| formula | symmetry | system | theory | surface energy [J m⁻²] |
|---|---|---|---|---|
| InNbO4 | P2/c | (001) surface, 7.7 Å film | r2SCAN | 1.4 |